DFT results

PBEsol gives a neutral Ta vacancy in TiTaAl6 (Cmmm) (32-atom cell) a DOS within ~0.4 eV of E_F of 0.337 states/eV per atom. revPBE predicts that C incorporated on the N sublattice (C_{N}) (site 2 of 6) in monoclinic TaVN2 (#8) (8.33% C-doped) has a DOS within ~0.4 eV of E_F of 0.192 states/eV per atom.